{"formula": "ordered Mg₀.₂₅Zn₀.₇₅S₀.₅Se₀.₅", "sg": "#38", "xc": "OFR2", "computed lowest direct band-gap energy E_dir [eV]": 1.953}
{"formula": "PbFe₂S₄", "sg": "#87", "xc": "MS-PBEl", "remark": "doubtful: it includes the strain energy of another functional's geometry", "formation enthalpy [eV atom⁻¹]": -0.3}
{"formula": "Ga₄Al₂As₃P₃", "sg": "#156", "xc": "HISS", "cell volume per atom [Å^3/atom]": 21}
{"formula": "Sc2MnNiAu8", "sg": "I4/mmm", "xc": "r²SCAN", "net magnetic moment μ [Bohr magnetons per atom]": 0.4}
{"formula": "Lu₂NO", "sg": "#166", "xc": "r²SCAN", "cell volume per atom [Å^3/atom]": 13}
{"formula": "SnTaNbO6", "sg": "Cm", "xc": "r²SCAN", "computed band gap [eV]": 2.4}
{"formula": "B2 PdCu", "sg": "Pm-3m", "xc": "r²SCAN", "N(E) within ~0.2 eV of EF [states/eV per atom]": 0.839, "average vF [10⁵ m/s]": 3.410, "Drude plasma energy ħω_p averaged over directions [eV]": 5.970, "(ρλ)_avg over directions [10⁻¹⁶ Ω m²]": 9.700}
{"formula": "Cs₂AlH₅", "sg": "#123", "xc": "evGW0@r2SCAN", "computed band gap [eV]": 4.6}